| compound | space group | system | theory | remark | total energy minus that of the P3m1 configuration in which 22% of pairs are unlike [meV atom⁻¹] |
|---|---|---|---|---|---|
| ordered WS0.5SeTe0.5 | P3m1 | P3m1 order with 9% unlike pairs | rev-vdW-DF2 | doubtful: a label or description may not fit the structure that was computed | -4.274 |